Calculated properties

DFT-PBEsol run on TiTaMnIr [No. 216] finished: softest optical mode frequency at q = 0 (negative if unstable) = 155.4 cm⁻¹
DFT-r2SCAN run on Zr3InC [No. 12], neutral V_Zr defect (15-fold site), calculated in a cell of 30 atoms finished: average displacement of first-nearest-neighbor atoms away from the defect site = 0.083 angstrom, displacement d_max of the most displaced host atom = 0.227 angstrom
DFT-r2SCAN run on Ru2CuAl3 [No. 51], (001) surface, t_film = 12.6 Å finished: surface energy = 1.5 J/m²
v2-sregTM run on Mg3IrAu2 [No. 123], (101) surface, t_film = 15.0 Å finished: DOS near EF (about ±0.2 eV) = 0.388 states/eV per atom
OFR2 run on AgZnGa [No. 156], (11-20) surface, t_film = 8.8 Å finished: DOS near EF (about ±0.2 eV) = 0.304 states/eV per atom
DFT-HSE06 run on Sr5SSe4 [No. 139] finished: heat of formation = -2.3 eV/atom
DFT (LDA) run on CsRbBa2AsSb [No. 99] (remark: doubtful: it includes the strain energy of another functional's geometry) finished: excess enthalpy over a mechanical mixture of P4mm Cs2Ba2AsSb and P4mm Rb2Ba2AsSb = 0.845 meV atom⁻¹
DFT-HSE06 run on La2Ni2SbP [No. 187], Au_Ni defect (next to 3 Sb), 1 of 8 replaced (remark: doubtful: it includes the strain energy of another functional's geometry) finished: energy of substitution = 0.3 eV
DFT-HSE06 run on HgZn3Te4 [No. 8], (010) surface, t_film = 10.9 Å finished: valence band maximum below the vacuum level = 5.6 eV
r²SCAN+D3(BJ) run on Hf4SnS7Se3 [No. 156], neutral V_Hf defect (site 3 of 4), calculated in a cell of 45 atoms finished: average displacement of first-nearest-neighbor atoms away from the defect site = -0.216 angstrom, displacement d_max of the most displaced host atom = 0.899 angstrom
r²SCAN+D3(BJ) run on W4MoS7Se3 [Cm] finished: calculated band gap = 1.1 eV
HSE03 run on Ba2AuCu [No. 38], (010) surface, t_film = 6.8 Å (remark: doubtful) finished: DOS near EF (about ±0.2 eV) = 0.766 states/eV per atom
DFT-r2SCAN run on Hf4AuZnC2 [No. 187], neutral Zn_Hf defect (site 1 of 2), pure-element reservoirs, 32-atom supercell finished: E_f = 2.9 eV
HSEsol run on PdAu4Ag4 [No. 139] finished: DOS near EF (about ±0.2 eV) = 0.207 states/eV per atom
DFT-PBEsol run on PbSnO3 [R-3], (11-20) surface, 10.9 Å film finished: valence band maximum below the vacuum level = 6.2 eV
DFT-PBEsol run on NaBGeO4 [No. 82] finished: shear modulus (VRH average) = 47.41 GPa, Hill-averaged Young's modulus = 121.2 GPa, elastic constant C11 = 173.3 GPa, elastic constant C12 = 45.81 GPa, elastic constant C13 = 64.42 GPa